| Compound | Case | Method | Remark | σ$_{max}$ (total electron-impact ionization) [Å²] | Energy of the electron-impact ionisation cross-section maximum [eV] |
|---|---|---|---|---|---|
| gaseous CrO2(OiPr)2 | name: diisopropoxodioxochromium | binary-encounter-Bethe (BEB) theory on Hartree-Fock orbitals with an ωB97M-V threshold | not checked against measurements; its ionization threshold is unsure | 22.5 | 89 |
| gaseous MnCp(CO)(N2) | name: carbonyl(cyclopentadienyl)(dinitrogen)manganese | binary-encounter-Bethe (BEB) theory on Hartree-Fock orbitals with an ωB97M-V threshold | not checked against measurements; a ground state's spin is unsure | 18.4 | 86 |